Calculated properties

With r²SCAN, we obtain for Al2CuSc [#63] a cell volume per atom of 16 Å³ per atom. Calculations on Ti2Zr3Si3 [#193] with PBE yield a cell volume per atom of 18 Å³ per atom. Calculations on HfBaCl6 [#163] with r2SCAN+rVV10 yield a cell volume per atom of 31 Å³ per atom. With r²SCAN, we obtain for Be2CuPt [#123] a cell volume per atom of 11 Å³ per atom. With r2SCAN+U, we obtain for Mo2KO5 [#65] a cell volume per atom of 12 Å³ per atom. With r²SCAN, we obtain for VCrO3 [#148] a cell volume per atom of 10 Å³ per atom. Calculations on Sn4Au2PdLi [#186] with r²SCAN yield a cell volume per atom of 22 Å³ per atom. With r2SCAN+U, we obtain for Mn2KO3 [#71] a cell volume per atom of 13 Å³ per atom. With r²SCAN, we obtain for half-Heusler BiCuMg a cell volume per atom of 21 Å³ per atom. Calculations on Co2NaAs2 [#139] with r²SCAN yield a cell volume per atom of 17 Å³ per atom. Calculations on TaGdNaKO5 [#129] with r²SCAN yield a cell volume per atom of 15 Å³ per atom. Calculations on CrFeO3 [#14] with r2SCAN+U yield a cell volume per atom of 10 Å³ per atom. With r²SCAN, we obtain for Pt3CaS4 [#223] a cell volume per atom of 18 Å³ per atom. Calculations on Mn3O5 [#15] with r2SCAN+U+rVV10 yield a cell volume per atom of 10 Å³ per atom. With r²SCAN, we obtain for PdFe6LiN2 [#123] a cell volume per atom of 11 Å³ per atom. With r2SCAN+rVV10, we obtain for NbNCl [#11] a cell volume per atom of 17 Å³ per atom.